ωB97M-V//ωB97X-D3(BJ) run on gaseous ScCl2(NEtMe), name: dichloro(ethylmethylamido)scandium finished: Sc 3d character of the excess-electron orbital in the relaxed anion = 59 %, Sc 4s character of the excess-electron orbital in the relaxed anion = 27 %, proportion of the additional electron's orbital in the relaxed negative ion not described by the free atoms' occupied shells = 14 %, √⟨r²⟩ of the excess-electron orbital at the anion's equilibrium structure = 1.7 Å
ωB97M-V//ωB97X-D3(BJ) run on gaseous ScFCl2, name: dichlorofluoroscandium finished: Sc 3d character of the excess-electron orbital in the relaxed anion = 55 %, Sc 4s character of the excess-electron orbital in the relaxed anion = 30 %, proportion of the additional electron's orbital in the relaxed negative ion not described by the free atoms' occupied shells = 15 %, √⟨r²⟩ of the excess-electron orbital at the anion's equilibrium structure = 1.7 Å
ωB97M-V//ωB97X-D3(BJ) run on gaseous ScH2(NH2), name: amidodihydridoscandium finished: Sc 3d character of the excess-electron orbital in the relaxed anion = 45 %, Sc 4s character of the excess-electron orbital in the relaxed anion = 26 %, proportion of the additional electron's orbital in the relaxed negative ion not described by the free atoms' occupied shells = 27 %, √⟨r²⟩ of the excess-electron orbital at the anion's equilibrium structure = 2.1 Å